crystal; space group; functional; result
KCeCoF6; P-31c; HSE06; "magnitude of the largest Co magnetic moment within atomic spheres 2.66 μ_B; magnitude of the largest Ce magnetic moment within atomic spheres 0.94 μ_B"
CaYON; #123; r2SCAN; "electron density-of-states effective mass 0.41 m0; 300 K effective density of conduction-band states N_C 6.6e+18 per cm³; gap to the next-higher conduction band 2.64 eV; effective hole mass 0.42 m0; m*_DOS,h 1.0 m0; N_V (300 K) 2.5e+19 per cm³"
intermetallic Sr3Pd4Al2; #12; r2SCAN; B_0 60 GPa
intermetallic CaAg3Ga2; #65; r2SCAN; "real permittivity ε′ at 633 nm -8.9; imaginary permittivity ε″ at 633 nm 13"
tetragonal BiOCl; P4/nmm; r2SCAN+rVV10; "per-atom electron population of the occupied Bi(6s) states 1.8; VBM-referenced center of mass of the occupied Bi 6s partial DOS -8.13 eV; per-atom electron population of the occupied Bi(6p) states 1.3; VBM-referenced center of mass of the occupied Bi 6p partial DOS -3.33 eV; per-atom electron population of the occupied O(2p) states 5.0; VBM-referenced center of mass of the occupied O 2p partial DOS -2.52 eV"
NiRh2Se2; Ibam; r2SCAN; "L* 82; a* 1; CIELAB b* 0.00; metric chroma C*_ab 1"
intermetallic Mg3RhCu; #63; r2SCAN; "C44 64.1 GPa; C55 12.7 GPa; C66 64.8 GPa"
intermetallic CaLa3Fe; #221; r2SCAN; N(E_F) 0.95 per eV per atom